Simulation summary

formula & system & theory & remark & charge state stable throughout the band gap of InAs [e] \\
\hline
single O vacancy near where Al$_{2}$O$_{3}$ meets the In-terminated (001) face of InAs & 0.4 Å into the amorphous Al2O3 from interface 1, the upper cation-terminated (001) face of InAs against Al2O3 & HISS & one site in one model; shallow levels aren't counted; includes a wider rearrangement of the stack; a lower structure may be missing & 2 \\